Calculated properties

With r2SCAN, we obtain for Ca2MgNi2 (Immm) a shortest Ni–Ni bond length of 2.34 Å, a dNN(Mg–Ni) of 2.66 Å and a dNN(Ca–Ni) of 2.99 Å.